Computed values

Crystal  System  Method  Remark  Isotropic component of the ¹⁷⁷Hf hyperfine tensor [MHz]  Axial part (A∥ − A_iso)/2 of the ¹⁷⁷Hf hyperfine tensor [MHz]
monoclinic hafnium oxide  interstitial W atom, charge -1, spin 1/2, about C1 symmetry, nucleus: Hf with 7 O at 2.07 to 2.24 Å, 2.88 Å from the atom with the most spin  hybrid DFT (HSE06)  hardly checked against measurements for such a metal; the isotropic part lacks core polarization  -7.38  -0.63